SrPbHfTiO₆ [Pmmm, #47] was studied in DFT-PBEsol, where its hole effective mass (harmonic mean over directions) equals 0.484 m_e and its largest normal-mode wavenumber at the simulation cell's Brillouin-zone center equals 815.0 cm^-1.
double perovskite Ba₂CaMoO₆ was studied in TASK (remark: doubtful), where its hole effective mass (harmonic mean over directions) equals 1.846 m_e.